DFT results

At the PET-OMat-S (machine-learned potential) level, Ag4MnNiGe2S8 (space group Amm2) shows a bulk modulus of 57 GPa.
According to MACE-MPA-0 (machine-learned potential), orthorhombic Mn5Rh intermetallic (space group #65) has a bulk modulus of 123 GPa.